Computed values

According to hybrid DFT (HSE06), W on Ga's site with added F near the interface of amorphous Al2O3 on amorphous InGaZnO4 (6.7 Å into the amorphous InGaZnO4 from interface 1) (remark: one site in one model; shallow levels aren't counted; includes a wider rearrangement of the stack) has a stable charge across the gap of amorphous InGaZnO4 of 2 e.
According to DFT (r2SCAN), an O vacancy near the interface of amorphous SiO2 on amorphous InGaZnO4 (model 2) (4.4 Å into the amorphous InGaZnO4 from interface 2, at a site bonded to 1 Ga + 1 In + 1 Zn) (remark: one site in one model; shallow levels aren't counted; the defect moves or rebonds away from this site; a lower structure may be missing) has a stable charge across the gap of amorphous InGaZnO4 of 2 e.